First-principles data

- low-density a-InGaZnO₄ model with ρ = 4.75 g·cm⁻³, Ga atom (bonded to 4 O at 1.81 to 1.89 Å) (the 2nd highest in coupling of 4 such), undefected host, quenched structure no. 8: HSE06 on r2SCAN geometries (remark: such values missed their lab check; a learned potential made the glass) ⁷¹Ga C_Q 13.9 MHz